We ran DFT-LDA on an isolated sheet of BiSb3Se6 and found that its CBM depth below vacuum is 5.04 eV.